First-principles data

Crystal & Symmetry & System & Functional & Remark & Result \\
\hline
reaction Pt(CH3)3(Cp)* → Pt(CH3)3* + (Cp)* on Si-terminated PtSi(011) (axes b < a < c) precovered with 5.7 I per nm² & - & 1.58 nm² surface supercell & harmonic transition-state theory on rev-vdW-DF2 & this method missed its lab check on clean surfaces' barriers; the surface itself rearranges; the layer rearranges into a higher form than its reference, and a lower one may exist; may be too fast, as any rise to the separated fragments isn't counted & log10 k_f(200 °C) in s⁻¹ 0.1; log10 k_f(300 °C) in s⁻¹ 2.1; log10 k_f(400 °C) in s⁻¹ 3.5; log10 of the reactive uptake coefficient at 300 °C, excluding site blocking by the layer -12.6 \\
GaN(10-10) surface with one NH₂ bonded to each topmost Ga atom and one H to each topmost N atom & - & reaction N-H* + WF6 → N-WF5* + HF (first ligand exchange), 0.99 nm² surface cell & transition-state theory on RPBE//r2SCAN+rVV10 & r2SCAN+rVV10 missed its lab check on barriers; other bonds change too & log10 of the reaction rate per free site (s⁻¹) from the gas phase at 1 Torr and 400 °C -4.6 \\
bare zinc-blende ZnS(110) & - & etch step NF3(g) → F (on 1 Zn) + NF2 (on 1 S) (NF3 breaking its N-F bond), 1.22 nm² cell & r2SCAN+rVV10 & - & zero-point vibrational energy correction to the barrier from the adsorbed state -0.04 eV; difference in zero-point vibrational energy between the transition state and the separated reactants -0.01 eV; ΔZPE_ads (before reaction) 0.03 eV; zero-point energy correction to the reaction energy, from separated reactants to product -0.01 eV \\
orthorhombic strontium bismuth tantalate & Cmc2₁, #36 & substitutional Mn on the Sr site (Mn_Sr) & hybrid DFT (HSE06) & - & nearest-neighbour distance d_NN of Mn (neighbour: O), charge +1 1.93 Å; magnitude of the Mn displacement from its lattice site for defect charge +1 0.97 Å; nearest-neighbour distance d_NN of Mn (neighbour: O), charge 0 2.19 Å; magnitude of the Mn displacement from its lattice site for defect charge 0 0.42 Å \\